| compound | functional | remark | result |
|---|---|---|---|
| lone Ta adatom on 3% biaxially compressed Cu(110) | transition-state theory on RPBE with r²SCAN+rVV10's prefactor | not checked against measurements; the adatom is metastable, as it's lower once it enters or rearranges the surface; the adatom is partly embedded, or the surface buckles under it; the prefactor is assumed, and may be tenfold off | surface exchange rate per path for the adatom at 25 °C 1.3e+09 s⁻¹; surface exchange rate per path for the adatom at 100 °C 6.8e+09 s⁻¹; surface exchange rate per path for the adatom at 250 °C 4.6e+10 s⁻¹; surface exchange rate per path for the adatom at 400 °C 1.3e+11 s⁻¹ |
| isolated Si adatom on Al(100) | transition-state theory on PBEsol with r²SCAN+rVV10's prefactor | the same calculation in r2SCAN+rVV10 missed its lab check on barriers; may be too low, as the atom has already sunk at this saddle; the prefactor is assumed, and may be tenfold off | surface exchange rate per path for the adatom at 25 °C 1.9e+06 s⁻¹; surface exchange rate per path for the adatom at 100 °C 3.7e+07 s⁻¹; surface exchange rate per path for the adatom at 250 °C 1.1e+09 s⁻¹; surface exchange rate per path for the adatom at 400 °C 7.2e+09 s⁻¹ |
| adsorbed Cu monomer on two Cu monolayers grown pseudomorphically on Pt(111) | transition-state theory on r²SCAN+rVV10 with PBEsol's prefactor | not checked against measurements; it's partly embedded in the top layer; the slab's magnetism may be an artefact; the added element's arrangement is assumed; the prefactor is assumed, and may be tenfold off; only a scale, as the barrier is under 3 kT | surface exchange rate per path for the adatom at 100 °C 2.7e+11 s⁻¹; surface exchange rate per path for the adatom at 250 °C 6.2e+11 s⁻¹; surface exchange rate per path for the adatom at 400 °C 9.7e+11 s⁻¹ |
| isolated Au adatom on Ag(110) | transition-state theory on r²SCAN+rVV10 | this method missed its lab check on barriers; the prefactor is assumed, and may be tenfold off | surface exchange rate per path for the adatom at 25 °C 3.1e+07 s⁻¹; surface exchange rate per path for the adatom at 100 °C 2.7e+08 s⁻¹; surface exchange rate per path for the adatom at 250 °C 3.2e+09 s⁻¹; surface exchange rate per path for the adatom at 400 °C 1.2e+10 s⁻¹ |
| isolated Ga adatom on W(100) | transition-state theory on RPBE with r²SCAN+rVV10's prefactor | the same calculation in r2SCAN+rVV10 missed its lab check on barriers; the prefactor is assumed, and may be tenfold off | surface exchange rate per path for the adatom at 25 °C 6e-18 s⁻¹; surface exchange rate per path for the adatom at 100 °C 6.3e-12 s⁻¹; surface exchange rate per path for the adatom at 250 °C 4.6e-05 s⁻¹; surface exchange rate per path for the adatom at 400 °C 0.29 s⁻¹ |
| single Cu adatom on Ta(110) with Si in a quarter of its top layer | transition-state theory on r²SCAN+rVV10 | not checked against measurements; probably depends on the cell's size; the added element's arrangement is assumed; the prefactor is assumed, and may be tenfold off | surface exchange rate per path for the adatom at 25 °C 170 s⁻¹; surface exchange rate per path for the adatom at 100 °C 21000 s⁻¹; surface exchange rate per path for the adatom at 250 °C 4.9e+06 s⁻¹; surface exchange rate per path for the adatom at 400 °C 1e+08 s⁻¹ |
| adsorbed Pd monomer on two Pd monolayers grown pseudomorphically on Mo(110) | transition-state theory on r²SCAN+rVV10 | not checked against measurements; the adatom is partly embedded, or the surface buckles under it; probably depends on the cell's size; the added element's arrangement is assumed; the prefactor is assumed, and may be tenfold off | surface exchange rate per path for the adatom at 25 °C 5.7e-05 s⁻¹; surface exchange rate per path for the adatom at 100 °C 0.13 s⁻¹; surface exchange rate per path for the adatom at 250 °C 860 s⁻¹; surface exchange rate per path for the adatom at 400 °C 110000 s⁻¹ |
| isolated Y adatom on Fe(100) | transition-state theory on r²SCAN+rVV10 with RPBE's prefactor | this method missed its lab check on barriers; the prefactor is assumed, and may be tenfold off | surface exchange rate per path for the adatom at 25 °C 0.0093 s⁻¹; surface exchange rate per path for the adatom at 100 °C 7.1 s⁻¹; surface exchange rate per path for the adatom at 250 °C 14000 s⁻¹; surface exchange rate per path for the adatom at 400 °C 910000 s⁻¹ |
| individual Cu adatom on Au(111) at +1.5% (tensile) in-plane biaxial strain | transition-state theory on RPBE with r²SCAN+rVV10's prefactor | not checked against measurements; the prefactor is assumed, and may be tenfold off | surface exchange rate per path for the adatom at 25 °C 76000 s⁻¹; surface exchange rate per path for the adatom at 100 °C 2.5e+06 s⁻¹; surface exchange rate per path for the adatom at 250 °C 1.4e+08 s⁻¹; surface exchange rate per path for the adatom at 400 °C 1.3e+09 s⁻¹ |
| a single Co adatom on Zn(0001) | transition-state theory on PBEsol with r²SCAN+rVV10's prefactor | the same calculation in r2SCAN+rVV10 missed its lab check on barriers; the adatom is metastable, as it's lower once it enters or rearranges the surface; functionals disagree on its spin; the prefactor is assumed, and may be tenfold off | surface exchange rate per path for the adatom at 25 °C 92 s⁻¹; surface exchange rate per path for the adatom at 100 °C 12000 s⁻¹; surface exchange rate per path for the adatom at 250 °C 3.1e+06 s⁻¹; surface exchange rate per path for the adatom at 400 °C 6.8e+07 s⁻¹ |